DFT results

[optB86b-vdW on r2SCAN geometries] Ti3SiC2 in P63/mmc, K migration by the vacancy mechanism, on Si's site, paired with a vacancy of Si (remark: the same calculation in r2SCAN missed its lab check; diffusion in real samples may be far faster): equilibrium-vacancy diffusion activation energy with μ_Si set to bulk Si = 3.25 eV